DFT results

When substitutional Cl at the O site in low-density amorphous InGaZnO4 (ρ = 4.75 g/cm³) (charge +1, as a chloride ion, with Cl bonded to In at 2.49 Å, In at 2.65 Å, Zn at 2.75 Å) is calculated with r2SCAN (remark: a learned potential made the glass), the harmonic frequency of the defect's highest localized mode with the host clamped is 268 cm^-1 and the net atomic charge of that Cl from Bader analysis is -0.61 e.